{"compound": "fluorinated bixbyite In2O3(111) at a bridging F coverage of 3.4 nm⁻²", "system": "C atom (in CHO2; bonded to H and 2 O) of reacted HCOOH (split into CHO2 (on In) and H (on O)), coverage 0.56 × 10¹⁴ cm⁻²", "method": "PBEsol ΔSCF on r2SCAN+rVV10 geometries", "remark": "its lab check passed, but had no case like this; other products may be lower; less sure, as electrons probably drifted into a level that the hole pulls down", "binding energy Eb of the carbon 1s level with respect to the vacuum level of the surface without adsorbates (calibrated to one measured line) [eV]": 294.08}